Computed values

Nb$_2$Cr$_4$Ge$_3$C$_3$ (space group C2/c) by r2SCAN → n(Ge 4p) per atom summed over filled states 2.8, Ge 4p-band center vs. E$_F$ (occupied states) -3.89 eV, n(C 2p) per atom summed over filled states 3.2, C 2p-band center vs. E$_F$ (occupied states) -4.77 eV
magnesium cadmium selenide MgCdSe$_2$ (space group Pmn2$_1$) by r2SCAN+rVV10 shifted to the HSE06 gap → calculated absorption onset energy minus bandgap 0.24 eV, direct-transition absorption onset at α = 10 × 10⁴ cm⁻¹ 3.23 eV, direct absorption coefficient at 589 nm 0.57 per μm, photovoltaic efficiency limit of a 0.5 μm film from direct optical transitions 18.0 %
palladium bismuth sulfide Pd$_3$Bi$_2$S$_2$ (space group C2/m) by r2SCAN → E$_f$ -0.4 eV atom⁻¹
intermetallic WRhIr$_2$ (space group Ama2) by r2SCAN → electric field gradient V$_{zz}$ at W -7.08 ×10²¹ V/m², tungsten electric field gradient (EFG) asymmetry parameter 0.97, electric field gradient V$_{zz}$ at Rh -1.45 ×10²¹ V/m², rhodium electric field gradient (EFG) asymmetry parameter 0.89